The band of the bend of PH bonded to two In and P (the lower in wavenumber of 2 such; 4 modes per cell) on InP(100)-(2×2), ending in P dimers with one H each (1.4 nm² cell) was studied in r2SCAN+rVV10, where its harmonic wavenumber (intensity-weighted mean) equals 560 cm-1 and its harmonic wavenumber with D in place of H equals 413 cm-1.
Within r2SCAN+rVV10, the band of the bend of CH bonded to two C and Hf (mixed with the C-C stretch of CH bonded to two C and Hf; the 4th highest in wavenumber of 6 such; 2 modes per cell) at the reacting site after the step O-Hf(C5H5)(NMe2)2* → O-HfH(C5H5)(NMe2)* + MeN=CH2 (earlier: HfCp(NMe2)3 binds at O-H and loses NMe2 as HNMe2) on Q³ α-cristobalite SiO<sub>2</sub>(101) surface (4.9 SiOH nm⁻²) (in-plane cell area of 1.6 nm²) (remark: such values missed their lab check in r2SCAN+rVV10; the product may have lower forms) is found to have a harmonic wavenumber (intensity-weighted mean) of 1030 cm-1 and a harmonic wavenumber with D in place of H of 782 cm-1.
Within rev-vdW-DF2, the band of the antisymmetric Ru-O stretch of O bonded to three Ru (2 modes per cell) at the reacting site after the step MoO2Cl2 → MoOCl2* + O* on uncovered (0001) face of ruthenium (in-plane cell area of 1.0 nm²) (remark: such values missed their lab check in r2SCAN+rVV10; the product may have lower forms) is found to have a harmonic wavenumber (intensity-weighted mean) of 418 cm-1.
The band of the twist of GeH2 bonded to two Si (mixed with the wag of GeH2 bonded to two Si; one mode per cell) at the reacting site before the step Cl* + H* → HCl(g) (with one atom from each of two neighbouring top atoms that aren't dimerised (GeH-Cl and GeH-H); each site atom also has an outer H) on otherwise H-covered Si(001)-2×1 (2.4 nm² cell) was studied in r2SCAN+rVV10, where its harmonic wavenumber equals 571 cm-1 and its harmonic wavenumber with D in place of H equals 405 cm-1.
Within r2SCAN+rVV10, the band of the S-C stretch of CH2 bonded to C and S (mixed with the rock of CH3 bonded to C; skeletal bend at Hf bonded to six O and S; one mode per cell) at the reacting site after the step OH* + EtSH → SEt* + H2O on hydroxylated monoclinic HfO2(-111), with 2.3 terminal OH and 2.3 bridging OH per nm² (1.3 nm² cell) (remark: such values missed their lab check in r2SCAN+rVV10; the product may have lower forms) is found to have a harmonic wavenumber of 664 cm-1 and a harmonic wavenumber with D in place of H of 616 cm-1.
Within HSE06 at r2SCAN's lattice, the H interstitial complexed with a C interstitial in 4H-SiC (4H polytype, charge -1, C1 symmetry, local vibrational mode: the highest of 7 found about its light atoms, mainly a stretch of C-H) (remark: further local modes may be missing) is found to have a harmonic wavenumber of 2992 cm-1.
Within ωB97X-D3(BJ), gaseous SbO2Cl⁻ (doublet, anion of: chlorodioxoantimony) is found to have a harmonic wavenumber (mode 1 of 6 in ascending order) of 157 cm-1, a harmonic wavenumber (mode 2 of 6 in ascending order) of 182 cm-1, a harmonic wavenumber (mode 3 of 6 in ascending order) of 230 cm-1, a harmonic wavenumber (mode 4 of 6 in ascending order) of 294 cm-1, a harmonic wavenumber (mode 5 of 6 in ascending order) of 727 cm-1 and a harmonic wavenumber (mode 6 of 6 in ascending order) of 768 cm-1.
The band of the antisymmetric C-H stretch of CH3 bonded to N (the lower in wavenumber of 2 such; one mode per cell) at the reacting site after the step N-H* + SiMe2(NMe2)2 → N-SiMe(NMe2)2* + CH4 on β-Si<sub>3</sub>N<sub>4</sub>(0001) with 6.0 NH<sub>2</sub>/nm² and 6.0 NH/nm² (in-plane cell area of 1.5 nm²) was studied in rev-vdW-DF2 (remark: such values missed their lab check in r2SCAN+rVV10; the product may have lower forms), where its harmonic wavenumber equals 2901 cm-1.